First-principles data

compound, symmetry, case, functional, remark, result, experiment
BaHf(BO3)2, "R-3c, #167", -, DFT-HSE06, -, calculated least direct gap 6.59 eV; calculated band gap with spin-orbit coupling 6.59 eV, -
Tb6In2C, Fm-3m, -, DFT-r2SCAN, -, density 8.40 g/cm³; energy above competing phases 0 meV/atom; states at Fermi level 0.83 per eV per atom, -
CaNiIn4, Cmcm, -, r2SCAN+rVV10, -, ratio of the second-greatest to the greatest of the three principal plasma energies 0.82; share of sunlight that a flat surface absorbs 32 %; transmittance of daylight through a film 10 nm thick 20 %; plasmonic quality −ε1/ε2 at 633 nm 0.47; reflectance at 633 nm 66 %; contrast of the reflectance between polarisations at 633 nm 6 points, -
CrB-type VB, Cmcm, (111) surface, DFT-PBEsol, -, surface energy 3.74 J/m², -
Cd2In2O5, R3m, "temperature: 300, mass of: O, mass: 26.9", "Boltzmann equation in r2SCAN, with O's mass set to 26.9", -, "mean lattice thermal conductivity at 300 K by the Boltzmann equation in r2SCAN, with one element's mass changed 4.78 W/(m K); lattice thermal conductivity in its best direction at 300 K by the Boltzmann equation in r2SCAN, with one element's mass changed 5.34 W/(m K); lattice thermal conductivity in its worst direction at 300 K by the Boltzmann equation in r2SCAN, with one element's mass changed 3.67 W/(m K); ratio of the best direction's lattice thermal conductivity to the worst's at 300 K by the Boltzmann equation in r2SCAN, with one element's mass changed 1.45; mean lattice thermal conductivity with one isotope of each element at 300 K by the Boltzmann equation in r2SCAN, with one element's mass changed 4.81 W/(m K); mean width of the phonons, as a share of their frequency, at 300 K by the Boltzmann equation in r2SCAN, with one element's mass changed 2.90 %", -
K2TiO3, Cmcm, -, DFT-r2SCAN, -, density 3.04 g/cm³; energy above competing phases -49 meV/atom; cohesive energy 5.14 eV/atom, density 3.1 g/cm³
PrMgPt, P-62m, -, DFT-r2SCAN, 4f levels left out, calculated band gap 0.00 eV, -
titanium(IV) selenide (TiSe2), "Fd-3m, #227", -, "Meep, on r2SCAN+rVV10", -, wire-grid extinction ratio at 365 nm 28.0 dB; wire-grid transmittance at 365 nm 66 %, -